1. 4H-SiC (space group #186), Ni incorporated on the Si sublattice, hexagonal Si position in the 4H lattice, charge q = -1, 3 unpaired e⁻, free-carrier scattering omitted, directional avg.: HSE06 (partly with r²SCAN force constants) + T-matrix and Boltzmann transport (remark: the same calculation in r2SCAN missed its lab check on dopants that give free carriers; the defect's scattering is probably a little low; leaves out scattering by the defect's spin or reorientation; from a small supercell, whose images affect the defect strongly) lattice contribution to the thermal conductivity at 300 K with 1 × 10¹⁷ defects per cm³ 470 W m-1 K-1, 300 K lattice thermal conductivity at a defect density of 1E18 cm-3 459 W m-1 K-1, κ_lat(300 K) at a defect concentration of 1×10¹⁹ cm⁻³ 390 W m-1 K-1, lattice thermal conductivity at 300 K for a defect concentration of 1 × 10²⁰ cm⁻³ 235 W m-1 K-1, lattice thermal conductivity at 300 K for a defect concentration of 1 × 10²¹ cm⁻³ 108 W m-1 K-1